Computed values

Q: What does DFT-LDA give for CaLi4AsP (P2/m, no. 10) (remark: doubtful: it includes the strain energy of another functional's geometry)?
A: The energy of mixing ΔE_mix (reference states: CaLi4P2 and CaLi4As2, both in space group R-3m) is 2.203 meV atom⁻¹.